Q: What does r2SCAN meta-GGA give for LaRu4P12 (space group Im-3) (-1.6% biaxial strain in the (111) plane)?
A: The lattice constant a is 8.019 Å, the density is 5.894 g/cm³, the mean distance to the nearest neighbour is 2.332 Å, the shortest distance from P to its first shell of neighbours is 2.266 Å, the longest distance from P to its first shell of neighbours is 2.363 Å and the strain normal to the (111) plane is 0.989 %.
Measurements on LaRu4P12 (filled skutterudite, Im-3) find a = 8.06 Å (high-pressure synthesis).

Q: What does PBE+U give for rhombohedral SbCoNi2O6 (space group R3, No. 146)?
A: The lattice constant a is 5.109 Å and the lattice constant c is 13.66 Å.

Task: estimate the DFT (PBE) result for alpha-MoSi2 (space group I4/mmm, No. 139) ((110) in-plane biaxial strain of -1.5%).
Answer: lattice constant a 3.200 Å, lattice constant c 7.751 Å, density 6.365 g/cm³, mean distance to the nearest neighbour 2.569 Å, shortest distance from Mo to its first shell of neighbours 2.580 Å and longest distance from Mo to its first shell of neighbours 2.621 Å
In experiments on unstrained MoSi2 (C11b, I4/mmm), the density is 6260 kg/m³. In experiments on unstrained MoSi2 (tetragonal, I4/mmm), a = 3.2, c = 7.88 Å.

Task: estimate the DFT (PBEsol) result for ScTaH2 (space group Pmmm) (+0.75% biaxial strain in the (001) plane).
Answer: lattice constant a 3.043 Å, lattice constant b 3.047 Å, lattice constant c 4.857 Å, density 8.405 g/cm³, mean distance to the nearest neighbour 1.926 Å and shortest distance from Ta to its first shell of neighbours 1.904 Å